First-principles data

compound & space group & system & theory & result \\
\hline
SrCa2CdO4 & R-3m & (01-18) surface & r2SCAN & ionization potential 4.23 eV \\
RbBa$_2$PBr$_2$ & P6$_3$/mmc, No. 194 & - & r2SCAN & net magnetization 0.00 μB per atom \\
Fe$_8$Sb$_2$O$_{15}$ (0001) surface & R32, No. 155 & - & r2SCAN+U & γ$_{surf}$ 0.02 J/m2 \\
Nb3N2 & I4/mmm & (001) surface, slab: large & RPBE & ΔE_H (RPBE) 0.23 eV; *CO adsorption energy ΔE from RPBE -0.63 eV; E$_{ads}$(H) − E$_{ads}$(CO) (RPBE) 0.86 eV \\
RbAgMgSnO$_4$ & P2$_1$/c, No. 14 & - & r2SCAN & average volume per atom 13.9 Å³ per atom \\
RbGa$_3$Te$_4$ & P2/m, No. 10 & - & r2SCAN+rVV10 & Wulff-shape surface energy Σγ_hkl A$_{hkl}$/ΣA_hkl 0.26 J/m2; surface area fraction of the dominant form on the equilibrium crystal shape 38 %; equilibrium morphology flatness 1.25; sphericity of the equilibrium crystal shape 0.85; energy of formation of a 5 nm nanocrystal -0.521 eV per atom \\
tetragonal ClF$_{2}$Sc & P4/mmm, no. 123 & - & HSE06+D3 & calculated smallest direct band-gap energy E$_g$,dir 5.90 eV; mass per unit volume 2.27 g/cm3; energy relative to competing phases 17 meV per atom \\
Zr$_4$Ni$_5$Sn$_4$ (1 0 0) surface & P-43m, No. 215 & - & r2SCAN & γ$_{surf}$ 1.82 J/m2 \\
K$_2$SnS$_3$ & P-1, No. 2 & - & PBEsol & mass per unit volume 2.76 g/cm3; energy relative to competing phases 1 meV per atom \\
Pb$_2$Mn$_3$O$_8$ & R-3m, No. 166 & - & r2SCAN+U+rVV10 & largest site-resolved magnetic moment 2.65 μB; magnetization 0.60 T; FM stabilisation energy against the most favourable competing order 2 meV per magnetic atom \\
CdGaON & P-3m1, No. 164 & - & r2SCAN & average volume per atom 12.5 Å³ per atom \\
Sc$_6$CrO$_{12}$ & R-3, No. 148 & - & r2SCAN & shear modulus 50 GPa; elastic modulus (E) 136 GPa \\
B2 YZn (1 1 1) surface & Pm-3m, No. 221 & - & r2SCAN & γ$_{surf}$ 1.29 J/m2 \\
KCuS & Pnma & (100) surface & r2SCAN & ionization potential 3.16 eV \\
Li$_3$Mn$_2$TaO$_6$ & Fddd, No. 70 & - & r2SCAN+U & net magnetization 0.00 μB per atom \\
Cu$_2$GaAlO$_4$ & R-3m, No. 166 & - & r2SCAN & average volume per atom 10.4 Å³ per atom \\